According to ωB97M-V/C-PCM//B3LYP-D4, the aqueous cleavage of the In-O bond of InF2(H2O)-OIn(OH)2(H2O) (a cluster model of In2O3) by OH⁻ (3 further explicit waters, etchant at 1 mol/L, hydrolysis) (remark: this method missed its lab check; the change with temperature is unreliable; the metal has fewer neighbors than in many solids, so may react far more easily than its film; the metal may hold too few waters; ωB97M-V's barriers on metals are below measured ones; forms with a further bridge, which can be much lower, were left out) has a log10 of the Eyring rate per bond in s⁻¹ (80 °C, 1 mol/L of etchant) of 6.8.
At the r2SCAN+rVV10 level, a substrate-free Hf0.5Zr0.5O2 film 8 cation layers thick, cut parallel to the (112) plane of the tetragonal P42/nmc crystal (indexed with a = 3.6 Å, b = 3.6 Å, c = 5.2 Å, alternating Hf/Zr layers, coverage of 1 HF per 37 Å² surface cell on each side) (remark: not checked against measurements; it may have no barrier to the lower form; only metastable) shows an energy above the lowest structure found for this film of 44 meV per cation.
According to HSE06 on r2SCAN geometries, an In atom (bonded to 4 O; 2.73 Å from the defect) at interstitial H (charge +1; as a hydroxyl; nearest metals Ga at 2.4 Å, In at 2.6 Å, In at 2.7 Å, In at 2.9 Å and In at 3.1 Å) in a-InGaO (In:Ga = 3:1) (remark: such values missed their lab check, which had only other elements; a learned potential made the glass) has a quadrupole coupling C_Q of ¹¹⁵In of 234 MHz.
At the rev-vdW-DF2//r2SCAN+rVV10 level, the reaction Ga(CH3)2* → GaCH3* + CH3* (decomposition of an adsorbed fragment; the group's CH3 moves to a surface In atom that is three or more bonds from its site, and its Ga atom bonds to a surface N atom that is two bonds from its site) at two bonded surface atoms (In-H and N-Ga(CH3)2) on otherwise adsorbate-free InN(10-10) surface (1.61 nm² surface cell) (remark: not checked against measurements) shows a reaction energy of -0.07 eV and a reaction energy (to the product, at the best site found) of -0.68 eV.
According to LAK with a full core hole on r2SCAN geometries, an O atom (neighbours Zn at 1.86 Å (which has 3 O), Ga at 1.87 Å (4 O), Zn at 1.92 Å (4 O)) in a-GaZnO (Ga:Zn = 1:1) (no defects, quench #5, broadening = 1 eV, energy calibrated to expt. ZnO peak) (remark: such values missed their lab check; a learned potential made the glass) has an onset of the O K-edge absorption (where the cross-section reaches 0.25 Mb) of 531.83 eV, a centroid of the O K-edge absorption (over 528 to 548 eV) of 538.92 eV, a peak energy of the O K-edge absorption (1st of 4 peaks) of 533.7 eV, a peak energy of the O K-edge absorption (2nd of 4 peaks) of 538.3 eV, a peak energy of the O K-edge absorption (3rd of 4 peaks) of 542.3 eV and a peak energy of the O K-edge absorption (4th of 4 peaks) of 545.5 eV.
According to rev-vdW-DF2, an ordered monolayer of the phosphonic acid C4H11O3P (R-PO(OH)2 → RPO3H* + ½ H2, R = butyl) on clean (100) facet of TiC (3.06 molecules per square nanometre, with 2 in the computational cell) (remark: not checked against measurements) has a reaction energy per molecule (from the uncoated surface and the gas, negative if favourable) of -2.02 eV, a reaction energy per area (from the uncoated surface and the gas, negative if favourable) of -6.2 eV/nm² and a work function of the uncoated surface of 4.69 eV.
At the rev-vdW-DF2 level, SiH3 adsorbed on the Mo(321) surface precovered with 10.8 × 10^14 F atoms/cm² (surface cell area 1.11 nm²) (remark: this method missed its lab check on clean surfaces; the layer rearranges into a higher form than its reference, and a lower one may exist) shows a formation energy (against SiH4(g) and H2(g)) of -0.78 eV and a change in adsorption energy from the clean surface (positive if weaker) of 1.65 eV.
At the RPBE on r2SCAN geometries level, bismuth diffusion via vacancies in AlIr (space group Pm-3m, No. 221) (substituting for Al, as a complex with a vacant Al site) (remark: not checked against measurements) shows a solute-vacancy binding energy (positive if they attract) of 0.57 eV.
At the r2SCAN ΔSCF on r2SCAN+rVV10 geometries level, an O atom (in C4FeO4; bonded to C; one of 4 alike) of the adsorbed product of the step Fe(CO)5 → Fe(CO)4* + CO on β-Si3N4(0001) with 6.0 NH2 and 6.0 NH per nm² (coverage 0.67 per nm²) (remark: not checked against measurements; the product may have lower forms) shows an initial-state part of the O 1s shift (relative to O bonded to C in gaseous Fe(CO)5, a mean over 5 such atoms) of -1.82 eV.
At the PW6B95-D3(BJ)//ωB97X-D3(BJ) level, the gas-phase ligand-exchange reaction MoO2I2 + BCl3 → MoO2ClI + BCl2I (remark: not checked against measurements; a lower saddle may exist) shows a transition-state enthalpy at 298 K (relative to the separated reactants, singlet path, step 1 of 2) of 37.9 kJ/mol.
According to r2SCAN+rVV10 on r2SCAN geometries, an extra Mo atom in amorphous Ge2As3Se5 (charge +2, Fermi level at mid-gap, mean over cells' lowest sites) (remark: not checked against measurements; a learned potential made the glass; the guest binds to a flaw of the glass in some cells) has a solution energy (against bulk Mo) of 1.35 eV and a solution energy (against a free Mo atom) of -4.64 eV.
According to dielectric-dependent r2SCAN hybrid on r2SCAN geometries, Cu on Ga's site at the perfect basal screw dislocation in GaN (space group P63mc) (Burgers vector 1/3⟨11-20⟩, line along ⟨11-20⟩, core structure: shuffle set, in the middle of a six-membered ring, one defect per 12.7 Å of line) (remark: the same calculation in r2SCAN missed its lab check in Si) has a binding energy to the dislocation (positive if they attract, charge -1) of 1.20 eV.
According to HSE06 hybrid DFT, the sulfur–vacancy complex (S_N–V_N) in w-aluminum nitride (charge -1, spin 1/2, about C1 symmetry, nucleus: N with 4 Al at 1.86 to 1.97 Å, 1.97 Å from the atom with the most spin) has a principal ¹⁴N hyperfine value (smallest in size) of 27.7 MHz, a principal ¹⁴N hyperfine value (middle in size) of 27.9 MHz, a principal ¹⁴N hyperfine value (largest in size) of 35.1 MHz and a core-polarization part of the isotropic ¹⁴N hyperfine coupling of -1.85 MHz.
According to GGA-PBEsol, interfacial V in the Cu(111)/N-TiN(111) coincidence interface (N-terminated TiN) (solute coverage 1 atom per 0.66 nm², 4:3 coincidence cell, 30° rotation, TiN strained -2.4% and -2.4%) (remark: not checked against measurements; an idealized interface, with no sites tried inside the TiN; the two sides sheared, so it depends on the coverage) has a segregation energy from a substitutional site in bulk Cu (negative if bound) (most stable site) of -2.48 eV.
According to ωB97M-V with measured sublimation enthalpies, the reaction Pt(acac)2(g) + Si2H6(g) → Pt(s) + 2 SiH3OC(CH3)(CHC(CH3)(O))(g) (acac: acetylacetonate) (remark: this method missed its lab check) has a reaction enthalpy at 298 K of -2.80 eV.
At the r2SCAN with half a core hole level, an O atom (neighbours Zn at 1.95 Å (which has 4 O), In at 2.14 Å (6 O), In at 2.15 Å (5 O), In at 2.47 Å (6 O)) in a-InZnO (In:Zn = 5:1) (no defects, quench #1, broadening = 1 eV, energy calibrated to expt. ZnO peak) (remark: such values missed their lab check; a learned potential made the glass) shows an onset of the O K-edge absorption (where the cross-section reaches 0.25 Mb) of 531.34 eV, a centroid of the O K-edge absorption (over 528 to 548 eV) of 538.57 eV, a peak energy of the O K-edge absorption (1st of 3 peaks) of 533.5 eV, a peak energy of the O K-edge absorption (2nd of 3 peaks) of 536.3 eV and a peak energy of the O K-edge absorption (3rd of 3 peaks) of 540.3 eV.
At the r2SCAN+rVV10//rev-vdW-DF2 level, the elementary step CH3* → CH2* + H* over Rh(211) in the presence of 7.5 preadsorbed CH3 species per nm² (surface cell area 1.07 nm²) (remark: the same calculation in rev-vdW-DF2 missed its lab check on clean surfaces' barriers; an adsorbed state may be short-lived; the layer rearranges into a higher form than its reference, and a lower one may exist; the slab's lower magnetic state isn't used) shows a reverse activation barrier from the separately adsorbed products of 0.59 eV.
According to DD-PBE0 on r2SCAN+rVV10 geometries, Ca5O13Ti4 (space group Cmc21, No. 36) has a calculated band gap of 4.02 eV.
At the r2SCAN+rVV10 level, palladium cluster (n = 3) on a monolayer MoSe2 support (most stable 3D or vertical isomer) shows a shortest Pd-Pd distance within the cluster of 2.54 Å, a shortest distance to a surface Se atom of 2.35 Å, a net Bader charge on the cluster of -0.02 e, a net Hirshfeld spin moment on the cluster of 1.9 μB and an adhesion energy against the free cluster frozen in this shape (positive if bound) of 2.38 eV.
According to r2SCAN+rVV10, the reaction Si-O + NH3 → Si-NH2 + H-O of one molecule with one Si-O bond in amorphous SiO2 of low density (at one 1.63 Å bond picked as typical, with the attacked Si bonded to 4 O, and the leaving O to 2 Si at an angle of 127° to the bond) (remark: not checked against measurements; the glass is a bond-switching model; other bonds change too) has an energy of the molecule beside the bond before it reacts (relative to the free gas and the empty glass) of -0.54 eV.
According to r2SCAN meta-GGA, an O atom (bonded to 3 In and 1 Zn; 3.78 Å from the defect) at an O vacancy (charge +2; the missing O was bonded to 2 In and 2 Zn; nearest metals Zn at 2.2 Å, In at 2.5 Å, In at 2.6 Å, Zn at 2.7 Å and Zn at 3.1 Å) in amorphous In-Zn oxide (In:Zn = 1:2) (remark: not checked against measurements; a learned potential made the glass; without the cell's charged background, about 0.2 eV higher per unit of positive charge; with the core hole its sign may differ) has an initial-state O 1s binding-energy shift (relative to its element's mean in the defect-free film) of 0.43 eV and an initial-state O 1s binding-energy shift (relative to the same atom without the defect) of 0.19 eV.
At the r2SCAN meta-GGA level, potassium replacing lead (K_Pb) in PZO (PbZrO3) (space group Pbam, No. 55) (Wyckoff position 4h, coordinated by 8 O at 2.73 Å on average) shows a Bader charge of the K atom (defect charge +1) of 0.84 e and a Bader charge of the K atom (defect charge -1) of 0.83 e.
According to r2SCAN on r2SCAN+rVV10 geometries, phosphorus-doped 2H-MoSe2 (P63/mmc) at a doping level of 5.0×10²⁰ atoms/cm³ (1.56% Se-site substitution) (bulk layered compound, periodic impurities in the neutral charge state, lattice vectors from r2SCAN+rVV10 before doping, SOC off) (remark: not checked against measurements) has a spin splitting of the conduction band edge (minority minus majority) of 0.002 eV.
According to DLPNO-CCSD(T)/CBS//B3LYP-D4 plus ωB97M-V/SMD solvation, the aqueous reaction of water with the InAs model cluster In(OH)2(H2O)-AsH2 that breaks the In–As bond (no added explicit waters, c(etchant) = 1 mol dm⁻³, via hydrolysis) (remark: this method missed its lab check; in ωB97M-V/SMD it lies below a neighboring minimum, so is no barrier from that side; includes the metal's uptake of water; the metal may hold too few waters) has a Gibbs energy of the second transition state relative to the separated reactants (In-As breaks, 25 °C) of 67.4 kJ/mol.
According to r2SCAN+rVV10, one H2 molecule in amorphous In2O3 (at one cell's bottleneck, in a ring of 4 In and 4 O atoms, centred 1.42 Å from the nearest atom of the undisturbed glass, closest contact H to O 1.79 Å) (remark: not checked against measurements; a learned potential made the glass; for the intact gas, which may also react with the glass) has a barrier to permeation (highest point of the easiest path through the glass, relative to the free gas) of 1.92 eV, a barrier to diffusion (highest point of the easiest path through the glass, relative to the lowest site) of 1.93 eV and a zero-point correction to the barrier to permeation of 0.15 eV.
At the HSE06 hybrid DFT level, an H-occupied O vacancy in amorphous In-Si oxide with In:Si = 14:1 (remark: a learned potential made the glass; not checked against measurements) shows a standard deviation over sites of the reaction energy per H of filling the vacancy from H2 gas (charge +2 when empty and +1 when filled, Fermi level at the conduction band minimum) of 0.26 eV.
According to ωB97M-V/SMD//B3LYP-D4, the aqueous reaction H2O + Ge(OH)(OGeH3)3 → GeH3(OH) + Ge(OH)2(OGeH3)2 (undissociated molecules at 1 mol/L in pure water, no explicit solvent) (remark: checked against only a few measurements) has a Gibbs energy of reaction at 25 °C of -2.0 kJ/mol and an electronic energy of reaction of 16.3 kJ/mol.
At the RPBE at r2SCAN's lattice level, the magnesium–nitrogen complex (Mg_Zr–N_O) in monoclinic zirconium dioxide (net charge +2, oxygen site of coordination number 3, defect symmetry C1) shows a bond length N-O (the shortest at the defect) of 1.325 Å.
According to DD-r2SCAN, the nitrogen–zinc complex (N_O–Zn_i) in zincite (zinc(II) oxide) (lowest-energy structure taken separately for each charge) (remark: not checked against measurements) has a lowest principal value of the elastic dipole (positive if it expands the crystal) (charge +1, Fermi level at the valence band top) of 10.4 eV, a middle principal value of the elastic dipole (positive if it expands the crystal) (charge +1, Fermi level at the valence band top) of 13.3 eV and a highest principal value of the elastic dipole (positive if it expands the crystal) (charge +1, Fermi level at the valence band top) of 14.6 eV.
At the HSE06 hybrid DFT level, In_Hf point defect close to the interface of amorphous HfO2 on amorphous In3GaZn2O8 (at a depth of 1.2 Å in amorphous HfO2 from interface 2, 6-fold coordinated by O) (remark: one site in one model; a metastable level; this method missed its lab check) shows a transition level above valence band of amorphous In3GaZn2O8 (0/-1) of 0.99 eV, a transition level below conduction band of amorphous In3GaZn2O8 (0/-1) of 1.27 eV, a transition level above valence band of amorphous HfO2 (0/-1) of 0.94 eV and a transition level below conduction band of amorphous HfO2 (0/-1) of 4.61 eV.
At the r2SCAN+rVV10 level, a near-interfacial O vacancy in the am-Al2O3/SnO(001) heterostructure (1.7 Å into the amorphous Al2O3 from interface 1, total charge 0, reaction: the O vacancy + H2 → 2 H on its cations) (remark: one path at one site in one model; not checked against measurements) shows an energy of the initial state relative to the neutral site alone and H2 in the gas of -0.12 eV, an energy of the transition state relative to the neutral site alone and H2 in the gas of 0.65 eV and an energy of the final state relative to the neutral site alone and H2 in the gas of -0.92 eV.
At the r2SCAN ΔSCF on r2SCAN+rVV10 geometries level, a Si atom (bonded to 3 C and Cl) of intact adsorbed SiMe3Cl on pristine copper (100) substrate (adsorption density 0.99 nm⁻²) (remark: not checked against measurements) shows an initial-state part of the Si 2p3/2 shift (relative to Si bonded to 3 C and Cl in gaseous SiMe3Cl, after adding the adsorbate-free surface's work function) of 1.07 eV.